DFT results

Ag6Zn6Sn (Immm) / DFT (r2SCAN) / bare conduction-electron plasma energy Ep 4.87 eV / lowest unscreened intraband plasma energy over electric-field directions 4.58 eV / lowest plasmon energy 9.95 eV / plasmonic figure of merit −ε′/ε″ at 633 nm 0.80 / total solar absorptance of an opaque surface 25 % / T_lum (film thickness 10 nm) 15 %
monoclinic Cs₂TlCeSe₄ (P2/m, No. 10) / r²SCAN+rVV10 / magnitude of the Ce spin magnetic moment with spin-orbit coupling 0.73 μ_B
monoclinic TiV₆Al₂ (C2/m, No. 12) / DFT (r2SCAN) / C11 220 GPa / C12 88.9 GPa / C13 51.7 GPa / C22 261 GPa / C23 57.3 GPa / C33 273 GPa
orthorhombic Ca₆Bi₃O (Cmc2₁, No. 36) / r²SCAN+rVV10 / DOS(EF) 0.31 per eV per atom
monoclinic MgMoF₆ (C2/m, No. 12) / r²SCAN+U+rVV10 / E above hull 59 meV atom⁻¹ / density ρ 3.90 g/cm3
rhombohedral SrNiPdZn (R3m, No. 160) / DFT (r2SCAN) / formation energy -0.37 eV atom⁻¹
triclinic C₆H₁₀MnN₈O (P1̄, No. 2) / r²SCAN+rVV10 / Vzz at the O nucleus -13.2 ×10²¹ V/m² / asymmetry parameter η of the O EFG tensor 0.71 / absolute value of the nuclear quadrupole coupling constant of oxygen 8.20 MHz / position of the highest-frequency peak in the oxygen NQR spectrum 2.28 MHz
Li5OsO6 (C2/m) / DFT (r2SCAN) / E above hull 0.0 meV atom⁻¹ / E_coh 4.61 eV atom⁻¹ / density ρ 5.21 g/cm3 / ΔHf (incl. SOC) -1.858 eV atom⁻¹
monoclinic LiCaGaN₂ (P2₁/c, No. 14) / DFT (r2SCAN) / valence-band hole effective mass at an angle of 14° to the reciprocal axis c* 0.84 m₀ / b-axis hole mass mh,b 1.2 m₀ / hole effective mass at 14 degrees from the crystallographic a direction 1.4 m₀
hexagonal BaAuSi (P6̄m2, No. 187) / DFT (r2SCAN) / ⟨V_Bader⟩(Ba) 27.6 Å³ / ⟨V_Bader⟩(Au) 30.4 Å³ / ⟨V_Bader⟩(Si) 23.6 Å³
orthorhombic AgZn₂Al₃ (Cmc2₁, No. 36) / DFT (r2SCAN) / average Bader charge of Ag -0.73 e / average Bader charge of Zn -1.22 e / average Bader charge of Al 1.06 e
orthorhombic La₂NiAg₃ (Pmm2, No. 25) / DFT (r2SCAN) / Re(ε) at 633 nm -5.1 / imaginary part of the relative permittivity at 633 nm 13
hexagonal LuHCl₂ (P6₃/mmc, No. 194) / r²SCAN+rVV10 / electron effective mass for density of states calculations 1.8 m₀ / effective conduction band density of states (300 K) 5.9e+19 cm⁻³ / energy of the next conduction band above the lowest one 0.00 eV / effective mass of a hole (m*h) 1.3 m₀ / hole DOS effective mass 1.4 m₀ / Nv at 300 K 4.2e+19 cm⁻³
monoclinic Li₃TmBi₂Se₆ (C2/m, No. 12) / DFT (r2SCAN) / average Bader charge of Li 0.91 e / average Bader charge of Tm 1.91 e / average Bader charge of Bi 1.19 e / average Bader charge of Se -1.17 e
YAgZn11 (C2/m) / DFT (r2SCAN) / Fermi-level DOS projected onto Y 4d orbitals (per eV per Y atom) 0.82 / Fermi-level DOS projected onto Ag 4d orbitals (per eV per Ag atom) 0.039 / Fermi-level DOS projected onto Zn 3d orbitals (per eV per Zn atom) 0.006
Au4Al2Sn (R-3m) / DFT (r2SCAN) / ρ × λ (worst axis) 26.4 ×10⁻¹⁶ Ω m²